DFT results

| compound | symmetry | case | theory | result |
|---|---|---|---|---|
| CdI2-type SiS2 | #164 | uniaxial strain ∥ [11-20]: +2.25% | optB88-vdW | energy relative to the unstrained cell 5.066 meV/atom; uniaxial stress, positive in tension 3.726 GPa |
| NaLa2TaO6 | #14 | +3% uniaxial deformation along [100], cell otherwise fixed | PET-MAD-S 1.6 (machine-learned potential) | energy relative to the unstrained cell 7.138 meV/atom; uniaxial stress, positive in tension 5.475 GPa |
| rutile GeO2 | - | +1.8% shear deformation between [001] and [100] | rigid-ion Morse (force field) | energy relative to the unstrained cell 1.606 meV/atom; shear stress 3.042 GPa |
| ZnO2 | Pa-3 | -4.5% biaxial strain in the (001) plane, other dimensions held | DFT (PBEsol) | energy relative to the unstrained cell 51.82 meV/atom; mean in-plane stress, positive in tension -21.68 GPa |
| ilmenite MgTiO3 | - | biaxially strained by +2% in the (11-20) plane | DFT (r2SCAN) | energy relative to the unstrained cell 7.907 meV/atom; mean in-plane stress, positive in tension 6.012 GPa |
| Cd3Zn3SeTe5 | #156 | uniaxial strain ∥ [0001]: +3% | Stillinger-Weber (force field) | energy relative to the unstrained cell 5.607 meV/atom; uniaxial stress, positive in tension 2.022 GPa |
| MgCN2 | #166 | biaxially strained by -1% in the (11-20) plane | DFT (r2SCAN) | energy relative to the unstrained cell 2.349 meV/atom; mean in-plane stress, positive in tension -3.183 GPa |
| Pb2MgSSe2 | #44 | +1.5% uniaxial deformation along [100], cell otherwise fixed | DFT (LDA) | energy relative to the unstrained cell 1.764 meV/atom; uniaxial stress, positive in tension 1.576 GPa |